Calculations on Sn₂PtCaO₆ (space group Cmmm) with HSE yield a net magnetization of 0.00 μ_B/atom. With r²SCAN, we obtain for cesium tetrabromopalladate(II) (space group Cmce) a net magnetization of 0.00 μ_B/atom. With r²SCAN, we obtain for InAgOCl₂ (space group Pmmn) a net magnetization of 0.00 μ_B/atom. Calculations on Ti2Cu2In (space group I4/mmm) with r²SCAN yield a net magnetization of 0.00 μ_B/atom. With r2SCAN+U, we obtain for Cd2CoFeO6 (space group P21/c) a net magnetization of 0.70 μ_B/atom. With GGA-PBE, we obtain for Cr₅CsTe₂Se₆ (space group C2/m) a net magnetization of 0.00 μ_B/atom. With r²SCAN, we obtain for FeAgCsF₆ (space group C2/c) a net magnetization of 0.00 μ_B/atom. Calculations on PaCCl (space group P2₁3) with r2SCAN+rVV10 yield a net magnetization of 0.00 μ_B/atom. Calculations on InZr₆Sc (space group Pmmn) with r²SCAN yield a net magnetization of 0.00 μ_B/atom. Calculations on ordered P₂Se₀.₅S₂.₅ (space group C222₁) with r²SCAN yield a net magnetization of 0.00 μ_B/atom. Calculations on PaLuO₄ (space group P4/mmm) with r²SCAN yield a net magnetization of 0.00 μ_B/atom. With r²SCAN, we obtain for CeTa3O9 (space group Ima2) a net magnetization of 0.00 μ_B/atom. Calculations on La2ScAlO6 (space group C2/m) with r²SCAN yield a net magnetization of 0.00 μ_B/atom. Calculations on MnLaSbN (space group P4/nmm) with r2SCAN+rVV10 yield a net magnetization of 0.00 μ_B/atom. With GGA-PBE, we obtain for FeRbTe₂ (space group I4/mcm) a net magnetization of 0.00 μ_B/atom. Calculations on CuAgBr₂ (space group I-42d) with HSEsol yield a net magnetization of 0.00 μ_B/atom. With r²SCAN, we obtain for Bi₂CrTi₄Li (space group I4/mcm) a net magnetization of 0.12 μ_B/atom. Calculations on Co₄CaKAs₄ (space group P4/mmm) with r²SCAN yield a net magnetization of 0.00 μ_B/atom. Calculations on Rb2NiCl5 (space group P4/mmm) with r2SCAN+U+rVV10 yield a net magnetization of 0.00 μ_B/atom. With r2SCAN+rVV10, we obtain for NbPb7S2 (space group P-6m2) a net magnetization of 0.00 μ_B/atom. With GGA-PBE, we obtain for potassium hexabromotitanate (space group Fm-3m) a net magnetization of 0.00 μ_B/atom. With GGA-PBE, we obtain for Cu₂NdO₄ (space group C2/c) (remark: 4f moments left out) a net magnetization of 0.00 μ_B/atom. With HSEsol, we obtain for ZnKAs (space group P-6m2) a net magnetization of 0.00 μ_B/atom. With HSEsol, we obtain for SnZrBa₂O₆ (space group Fm-3m) a net magnetization of 0.00 μ_B/atom.